Computed values

[r2SCAN ΔSCF] a-GaZnO (Ga:Zn = 1:1), Zn atom (with a share of the trapped electrons; neighbours O at 1.91 and 1.99 Å; nearest metal Ga at 2.35 Å; 4.66 Å from the defect) at interstitial H (charge -1; as a hydroxyl; nearest metals Ga at 2.5 Å, Zn at 2.6 Å, Zn at 2.7 Å, Ga at 2.7 Å and Ga at 3.6 Å) (remark: not checked against measurements; a learned potential made the glass; metals trap two of the electrons; includes a lasting rearrangement of the glass; without the cell's charged background, about 0.2 eV higher per unit of positive charge): core-electron binding energy shift ΔCEBE of Zn 2p from the Zn mean in the defect-free film = 0.13 eV
[LAK ΔSCF on r2SCAN geometries] a-InZnO (In:Zn = 1:5), Zn atom (neighbours O at 1.95, 2.02 and 2.05 Å; H at 1.62 Å; nearest metal Zn at 3.09 Å; 1.62 Å from the defect) at two interstitial H from a split H2 (charge 0; as one H on metal and a hydroxyl; the metals nearest to either H are Zn at 1.6 Å, Zn at 2.4 Å, Zn at 2.5 Å, In at 2.6 Å and In at 2.7 Å) (remark: not checked against measurements; a learned potential made the glass; includes a lasting rearrangement of the glass): core-electron binding energy shift ΔCEBE of Zn 2p from the Zn mean in the defect-free film = 0.14 eV
[HSE06 ΔSCF on r2SCAN geometries] InGaZnO4 in the amorphous phase, Zn atom (with a share of the trapped electrons; neighbours O at 2.03, 2.04 and 2.07 Å; nearest metal In at 2.64 Å; 5.49 Å from the defect) at interstitial H (charge -1; as a hydroxyl; nearest metals Ga at 2.6 Å, Ga at 2.7 Å, In at 2.9 Å, Ga at 3.0 Å and Ga at 3.4 Å) (remark: not checked against measurements; a learned potential made the glass; metals trap two of the electrons, and in HSE06 such forms are almost never as stable as charge +1; includes a lasting rearrangement of the glass; without the cell's charged background, about 0.2 eV higher per unit of positive charge): core-electron binding energy shift ΔCEBE of Zn 2p from the Zn mean in the defect-free film = 0.32 eV
[HSE06 ΔSCF on r2SCAN geometries] amorphous In-Ga-Zn-O (In:Ga:Zn = 2:1:3), Zn atom (neighbours O at 1.94, 2.01 and 2.03 Å; H at 1.55 Å; nearest metal In at 2.91 Å; 1.55 Å from the defect) at interstitial H (charge -1; as H on metal; nearest metals Zn at 1.5 Å, Zn at 1.8 Å, Zn at 1.9 Å, Zn at 2.9 Å and Zn at 3.4 Å) (remark: not checked against measurements; a learned potential made the glass; usually not the lowest form at this charge; includes a lasting rearrangement of the glass; without the cell's charged background, about 0.2 eV higher per unit of positive charge): core-electron binding energy shift ΔCEBE of Zn 2p from the Zn mean in the defect-free film = 0.00 eV